At the WC level, rock-salt HfC in No. 225 shows an electronic density of states near the Fermi level (within about 0.4 eV) of 0.149 states/eV per atom. At the DFT-PBE level, a P$_\text{C}$ center (next to 3 Si and 1 W) in WSiC$_2$ in No. 156 (6.25% P) shows an electronic density of states near the Fermi level (within about 0.4 eV) of 0.312 states/eV per atom. At the optB88-vdW level, an As$_\text{Ge}$ center in GeSi$_4$C in No. 156 (1 in 4) shows an electronic density of states near the Fermi level (within about 0.4 eV) of 0.121 states/eV per atom. According to DFT-r2SCAN, HfPdBi in I4mm has an electronic density of states near the Fermi level (within about 0.4 eV) of 0.477 states/eV per atom. At the DFT-PBE level, Sn substituting for P (4-fold site) in MoP2 in Cmc21 (1 in 24) shows an electronic density of states near the Fermi level (within about 0.4 eV) of 0.228 states/eV per atom. At the DFT-PBEsol level, a neutral Pt-on-Pd antisite in Ir2PtPdSi4 in Pm (32-atom cell) shows an electronic density of states near the Fermi level (within about 0.4 eV) of 0.168 states/eV per atom. According to DFT (LDA), a neutral V$_\text{Li}$ center in LiAg$_2$ in No. 10 (24-atom cell) has an electronic density of states near the Fermi level (within about 0.4 eV) of 0.267 states/eV per atom. According to DFT-PBEsol, PbGe in F-43m has an electronic density of states near the Fermi level (within about 0.4 eV) of 0.181 states/eV per atom and a highest phonon frequency at q = 0 for the cell used in the calculation of 182.9 cm^-1. At the WC level, Ag substituting for Cu in fluorite-type Al2Cu in Fm-3m (1 in 8) shows an electronic density of states near the Fermi level (within about 0.4 eV) of 0.273 states/eV per atom. According to PBE+D3(BJ), WMo$_2$VO$_8$ in No. 8 (remark: doubtful) has an electronic density of states near the Fermi level (within about 0.4 eV) of 0.169 states/eV per atom. According to vdW-DF, a neutral S vacancy defect (site 3 of 3) in WVS3Se in P3m1 (24-atom cell) has an electronic density of states near the Fermi level (within about 0.4 eV) of 0.278 states/eV per atom. At the DFT-r2SCAN level, a neutral V$_\text{N}$ center in WTaN$_2$ in No. 187 (36-atom cell) shows an electronic density of states near the Fermi level (within about 0.4 eV) of 0.287 states/eV per atom. At the DFT-PBE level, a neutral V$_\text{Mo}$ center (site 2 of 2) in MoN in No. 194 (32-atom cell) shows an electronic density of states near the Fermi level (within about 0.4 eV) of 0.413 states/eV per atom. According to DFT-r2SCAN, Ga substituting for Al in Al in Fm-3m (1 in 27) has an electronic density of states near the Fermi level (within about 0.4 eV) of 0.383 states/eV per atom. According to DFT-r2SCAN, Pt$_3$CoSi$_4$ in No. 8 has an electronic density of states near the Fermi level (within about 0.4 eV) of 0.245 states/eV per atom. According to revTPSS, a neutral V$_\text{Ti}$ center in cubic Ti$_2$C (24-atom cell) has an electronic density of states near the Fermi level (within about 0.4 eV) of 0.691 states/eV per atom. According to optB88-vdW, TiHfCN in No. 160 has an electronic density of states near the Fermi level (within about 0.4 eV) of 0.305 states/eV per atom. At the DFT-PBEsol level, a neutral V$_\text{Ir}$ center in LiIrAl$_2$ in No. 225 (32-atom cell) shows an electronic density of states near the Fermi level (within about 0.4 eV) of 0.346 states/eV per atom. According to DFT-PBEsol, Sc$_2$Al$_3$Ga in No. 166 has an electronic density of states near the Fermi level (within about 0.4 eV) of 0.526 states/eV per atom, a highest phonon frequency at q = 0 for the cell used in the calculation of 460.1 cm^-1 and an energy of mixing ΔE$_{mix}$ (reference states: ScAl$_2$ and ScGa$_2$, both in space group Fd$\bar{3}$m) of -16.49 meV/atom. According to DFT-PBEsol, Ni substituting for Pt in half-Heusler LuPtBi in F-43m (12.5% Ni) has an electronic density of states near the Fermi level (within about 0.4 eV) of 0.100 states/eV per atom. At the PW91 level, a Ru$_\text{Co}$ center (6-fold site) in Ti$_4$Co$_7$Ge$_6$ in No. 229 (14.3% Ru) (remark: doubtful: the average over energy may be far from the value at the Fermi level itself, and can even change the other way) shows an electronic density of states near the Fermi level (within about 0.4 eV) of 0.487 states/eV per atom. At the DFT-PBE level, a neutral C vacancy (site 1 of 2) in Zr5Al2C3 in C2/m (30-atom cell) shows an electronic density of states near the Fermi level (within about 0.4 eV) of 0.428 states/eV per atom. According to DFT (LDA), a P$_\text{Se}$ center (next to 3 Ti) in TiMoS$_2$Se$_2$ in No. 156 (1 in 8) has an electronic density of states near the Fermi level (within about 0.4 eV) of 0.319 states/eV per atom. According to WC, a Co$_\text{Cu}$ center in NiCuZn$_2$ in No. 47 (under -2.4% of biaxial strain in the (010) plane ({001} on the underlying tetragonal axes), 12.5% Co) (remark: doubtful: the average over energy may be far from the value at the Fermi level itself, and can even change the other way) has an electronic density of states near the Fermi level (within about 0.4 eV) of 0.417 states/eV per atom. At the DFT-PBEsol level, a Si$_\text{Sb}$ center in rhombohedral Sb in No. 166 (1 in 32) (remark: doubtful) shows an electronic density of states near the Fermi level (within about 0.4 eV) of 0.181 states/eV per atom. At the BLYP level, Sb substituting for Hg in HgCr2S4 in I41/amd (1 in 4) (remark: doubtful) shows an electronic density of states near the Fermi level (within about 0.4 eV) of 0.179 states/eV per atom and a DOS spin polarization near E$_F$ of -29.63 %. At the DFT-PBEsol level, Ti$_8$Si$_7$Ge in No. 12 shows an electronic density of states near the Fermi level (within about 0.4 eV) of 0.611 states/eV per atom. According to DFT-r2SCAN, NaLiGa8 in C2/m has an electronic density of states near the Fermi level (within about 0.4 eV) of 0.194 states/eV per atom. According to DFT-PBE, NbW$_2$Mo in No. 47 has an electronic density of states near the Fermi level (within about 0.4 eV) of 0.465 states/eV per atom. At the DFT (LDA) level, LaRu$_2$Si$_2$ in No. 139 shows an electronic density of states near the Fermi level (within about 0.4 eV) of 0.496 states/eV per atom. At the SCAN level, TiCoSi in No. 157 shows an electronic density of states near the Fermi level (within about 0.4 eV) of 0.625 states/eV per atom. According to DFT (LDA), NaBaGa$_3$P$_4$ in No. 215 (remark: doubtful) has an electronic density of states near the Fermi level (within about 0.4 eV) of 0.198 states/eV per atom.